Simulation summary

We ran HSE06 on a pair made of a C interstitial and an interstitial F atom in 4H-silicon carbide [P63mc] (4H structure, spin-1/2 center with net charge -2 and roughly Cs symmetry) and found that its summed spin population Σρ(C) is 0.78 electrons, its summed spin population Σρ(F) is 0.00 electrons and its summed spin population Σρ(Si) is 0.22 electrons.